DFT results

With r2SCAN+rVV10, we obtain for Nd-doped rutile TiO₂ with 2 Nd replacing Ti and 1 O vacancy per 12 formula units (lowest-energy configuration found, relaxed to zero stress, space group P1, parent rutile axes with a ≤ b) (remark: not checked against measurements; the rutile cell is partly reconstructed; the rutile cell can't hold a distortion that may lower it; an anion lies between two sites, so this means little; undoped rutile TiO2 comes out much too soft; includes local shifts around the defects) a mean Ti polar displacement along the a axis of 0.076 Å, an average b-axis polar displacement of titanium atoms of 0.081 Å and a mean polar displacement Δ_Ti along c of 0.019 Å.

With HSE06 (partly with r2SCAN force constants) + T-matrix and Boltzmann transport, we obtain for Ti on the B site (Ti_B) in zinc-blende boron phosphide (charge state +1, off-center Ti, free-carrier scattering neglected, defect concentration 1×10²⁰ cm⁻³) (remark: the same calculation in r2SCAN missed its lab check on dopants that give free carriers; from a small supercell, whose images affect the defect strongly) a mean phonon-defect scattering rate τ⁻¹ at 1.5 THz from the force-constant perturbation V_K alone of 0.14 ns⁻¹, a mean phonon-defect scattering rate τ⁻¹ at 2 THz from the force-constant perturbation V_K alone of 0.44 ns⁻¹, a mean phonon-defect scattering rate τ⁻¹ at 3 THz from the force-constant perturbation V_K alone of 2.5 ns⁻¹, a mean phonon-defect scattering rate τ⁻¹ at 4 THz from the force-constant perturbation V_K alone of 9.3 ns⁻¹, a mean phonon-defect scattering rate τ⁻¹ at 6 THz from the force-constant perturbation V_K alone of 120 ns⁻¹ and a mean phonon-defect scattering rate τ⁻¹ at 8 THz from the force-constant perturbation V_K alone of 180 ns⁻¹.

With B3LYP-D4/C-PCM with no outer waters, we obtain for [Zn(C₄H₅NO₄)(H₂O)₃](aq) (octahedral, singlet, ligand bound by 1 amine N and 2 carboxyl O; ligand, in any protonation state: iminodiacetate) a shortest Zn–O bond distance to the ligand's carboxyl O of 2.074 Å, a maximum Zn–O(carboxyl) bond distance of 2.079 Å, a d(Zn–N_amine) of 2.158 Å, a shortest Zn–OH2 bond length of 2.142 Å and a longest Zn–OH2 bond length of 2.188 Å.

Calculations on the reaction MoCl5 → MoCl4* + Cl* on wurtzite CoO(0001) with 5.7 bridging OH per nm² (a model of cobalt's native oxide) (1.40 nm² cell, gas at 10 Pa) with transition-state theory on rev-vdW-DF2//r2SCAN+rVV10 (remark: this method missed its lab check on sticking probabilities; a higher saddle may lie on the way; a lower path may exist; includes a rearrangement of the surface; other bonds change too; this method nearly closes the oxide's gap) yield an Arrhenius activation energy E_a with the adsorbed state as initial state, T = 250 °C of 0.34 eV, a log10(k/s⁻¹) from the adsorbed state at 250 °C of 9.5 and a log10 of forward reaction events per site per second at 250 °C, disregarding the reverse reaction of 4.1.

Calculations on the O self-interstitial (Oᵢ) in ordered Hf₀.₅Zr₀.₅O₂ (space group Pc) (polar orthorhombic phase, alternating Hf/Zr (001) layers, charge state -1, S = 1/2, approximately C1 symmetry) with hybrid DFT (HSE06) (remark: this charge is never the stable one) yield a total spin population on the Hf atoms of 0.01 electrons, a total spin population on the O atoms of 1.01 electrons and a total spin population on the Zr atoms of -0.02 electrons.

With r2SCAN+rVV10//rev-vdW-DF2, we obtain for the reaction CH3CH* → CH2CH* + H* on Al-terminated γ-TiAl(110) (remark: not checked against measurements; the slab's lower magnetic state isn't used) a reaction energy with each species adsorbed separately of 0.07 eV.

Calculations on the reaction O-H* + CoCp2 → O-Co(C5H5)* + CpH (CoCp2 = bis(cyclopentadienyl)cobalt) on methylated amorphous SiO2 (a model of SiOCH), with 2.8 Si-CH3 and 1.4 OH per nm² (1.45 nm² cell) with optB88-vdW//r2SCAN+rVV10 (remark: not checked against measurements; its electronic state is in doubt; one patch of a glass that a learned potential made; the slab may have a lower form) yield a ΔE_r for non-interacting reactants going to non-interacting products of 1.03 eV and a byproduct desorption energy, E_des of 1.68 eV.

Calculations on Fe(CO)₃(NH₃) → Fe(CO)₂(NH₃) + CO (gas phase) with r2SCAN-D4//ωB97X-D3(BJ) (remark: not checked against measurements) yield a bond dissociation energy at 0 K of 1.83 eV.

With DFT (LDA), we obtain for polar orthorhombic Hf₀.₅Zr₀.₅O₂ (space group 29) with cation-site Gd at 6.25% and compensating O vacancies on 1.56% of the O sublattice ((111) film, -1% biaxial strain, one Hf₁₅Zr₁₅Gd₂O₆₃ SQS) (remark: not checked against measurements; 4f levels left out) a calculated energy gap (counting any defect levels) of 3.31 eV.

Calculations on an O atom (bonded to 1 In and 2 Zn; 2.64 Å from the defect) at an O vacancy holding one H (charge +1; as H on metal; the missing O was bonded to 2 In and 2 Zn; nearest metals Zn at 2.0 Å, In at 2.2 Å, Zn at 2.2 Å, In at 2.3 Å and Ga at 3.7 Å) in amorphous phase of In-Ga-Zn-O with 5:1:6 cation stoichiometry with DFT (r2SCAN) (remark: not checked against measurements; a learned potential made the glass; without the cell's charged background, about 0.2 eV higher per unit of positive charge; with the core hole its sign may differ) yield an initial-state O 1s core-level binding energy shift relative to the O average in the defect-free film of 0.12 eV and an initial-state chemical shift of the O 1s XPS binding energy from the same atom's defect-free value of 0.36 eV.

Calculations on the etch step *WO2Cl + *Cl → WO2Cl2(g) (the W is an adatom, and takes Cl from the terrace) on W(110) with 5.3×10¹⁴ Cl/cm² on its terrace (surface area of 1.13 nm² per cell) with transition-state theory on r2SCAN+rVV10 (remark: not checked against measurements; a higher saddle may lie on the way; the products lie above the transition state) yield a lg(k/s⁻¹) for passage over the barrier at 25 °C of -6.3, a lg(k/s⁻¹) for passage over the barrier at 250 °C of 1.7 and a lg(k/s⁻¹) for passage over the barrier at 600 °C of 6.0.

Calculations on the elementary step MoCl₅* → MoCl₄* + Cl* on H-covered Mo(110) with 5.3 preadsorbed H atoms per nm² (in-plane cell area 1.12 nm²) with harmonic transition-state theory on RPBE//rev-vdW-DF2 (remark: it may split as it lands; may be too fast, as any rise to the separated fragments isn't counted; further bonds break past the saddle) yield a log10 of the forward rate constant in s⁻¹ at 200 °C of 12.5, a log10 of the forward rate constant in s⁻¹ at 300 °C of 12.5 and a log10 of the forward rate constant in s⁻¹ at 400 °C of 12.5.

Calculations on gaseous LaCl3(SMe2) with PBE0-D3(BJ) yield a μ of 3.04 D, an E_HOMO of -8.18 eV, a calculated HOMO–LUMO gap of 6.83 eV, an E_ZPVE of 209.8 kJ mol⁻¹, a standard-state entropy at 298 K of 486 J/(mol K) and a harmonic frequency of the mode with the highest IR intensity of 309 cm^-1.

Calculations on the gas-phase dissociative electron attachment e⁻ + Rh(MeCp)2 → Rh(MeCp) + MeCp⁻ with r2SCAN-D4//ωB97X-D3(BJ) (remark: not checked against measurements) yield a 0 K thermochemical limit for the reaction of 2.35 eV.

With RPBE, we obtain for Ni_3/TiN(100) (clean surface) (no reaction with the surface) (remark: the same calculation in r2SCAN+rVV10 missed its lab check) an energy of the heaped or upright form less the flat-lying form of -0.02 eV.

With hybrid DFT (HSE06), we obtain for an O vacancy near the interface of Hf0.5Zr0.5O2/SiO2 on Si(001) (1.7 Å into the amorphous SiO2 from interface 3, the second interface of SiO2 with Hf0.5Zr0.5O2, at a site bonded to 2 Si) (remark: one site in one model; not converged with the cell's size; this method missed its lab check) an effective correlation energy U_eff at charge state +1 of -1.92 eV.

Calculations on Sb on the Al site (Sb_Al) in α-aluminum oxide (space group R3̄c) (total magnetization (μB): 1 for q = -3, 0 for q = -4, metastable minimum for q = -3) with hybrid DFT (HSE06) (remark: one charge is never the lowest (negative U); an unsure charge correction) yield a (4−/3−) level relative to the valence band maximum of 7.22 eV and a (4−/3−) level's depth below the conduction band minimum of 0.89 eV.

With scalar-relativistic CCSD(T), we obtain for the isolated neutral Al–Cu diatomic system (lowest state found, head-on (180° c.m. scattering), c.m. energies) (remark: not checked against measurements) a minimum internuclear distance at a collision energy of 1 eV of 1.676 Å, a minimum internuclear distance at a collision energy of 3 eV of 1.570 Å, a minimum internuclear distance at a collision energy of 10 eV of 1.365 Å, a minimum internuclear distance at a collision energy of 30 eV of 1.126 Å, a minimum internuclear distance at a collision energy of 100 eV of 0.879 Å and a minimum internuclear distance at a collision energy of 300 eV of 0.671 Å.

With DFT (PBEsol), we obtain for P21/c-phase ZrO₂ doped with tin (6.25% of cations) and containing uncompensated oxygen vacancies (1.56% of oxygen sites) (zero stress, one Zr₃₀Sn₂O₆₃ special quasirandom structure (SQS)) (remark: not checked against measurements) an E − E_Pca2_1 of -39.6 meV per formula unit.

Calculations on an inhibitor layer of (dimethylamino)trimethylsilane (bound by SiMe3(NMe2) + H* → SiC3H9* + C2H7N) on Si(100)-2×1 fully covered by H–Si–Si–OH dimers with the same orientation along the row (A = 1.18 nm² per cell) with ωB97M-V//r2SCAN+rVV10 (remark: r2SCAN+rVV10 missed its lab check on layers' densities and losses) yield a coverage-dependent reaction energy per added molecule (0 to 0.8 molecules per nm²) of -0.99 eV, a coverage-dependent reaction energy per added molecule (0.8 to 1.7 molecules per nm²) of -1.07 eV, a coverage-dependent reaction energy per added molecule (1.7 to 2.5 molecules per nm²) of -0.91 eV and a coverage-dependent reaction energy per added molecule (2.5 to 3.4 molecules per nm²) of -1.00 eV.

With HSE06 ΔSCF on r2SCAN geometries, we obtain for the O atom (of those within 4 Å) whose 1s level changes most at an O vacancy holding one H (charge -1; with two electrons trapped on metals) in amorphous phase of In-Ga-Zn-O with 4:1:1 cation stoichiometry (remark: not checked against measurements; a learned potential made the glass; most sites may ionize in a larger cell; some sites aren't minima in HSE06; some sites include a lasting rearrangement of the glass; most sites are probably less stable than at charge +1) a 1σ scatter in ΔE_B(O 1s) over 10 sites of 0.33 eV.

Calculations on the aqueous oxidation of the Si-H bond of Si(SiH3)F2-H (a cluster model of silicon) by H2O2 (3 further explicit waters, etchant at 1 mol/L, multistep oxidation) with ωB97M-V/C-PCM//B3LYP-D4 (remark: this method missed its lab check; probably too high, as this functional overestimates saddles with a long O-O bond) yield a G_rel of TS2 (H–O formation + Si–H scission + O–O scission + H transfer, 25 °C, zero at isolated reactants) of 104.0 kJ mol⁻¹.

With DFT (r2SCAN), we obtain for wurtzite AlN with Y on 50% of the cation sites (stress-free, one quasi-random Al24Y24N48 cell) (remark: the same calculation in r2SCAN+rVV10 missed its lab check) a high-frequency relative permittivity ε_∞ perpendicular to c of 5.45 and an extraordinary component of the high-frequency dielectric tensor, E ∥ c of 5.55.

With rev-vdW-DF2, we obtain for CH₃C(O)CHC(CH₂)O* dissociation to CH₂C(O)CHC(CH₂)O* + H* at the (111) surface of platinum (remark: this method missed its lab check) a transition-state energy relative to the adsorbed reactant of 0.82 eV.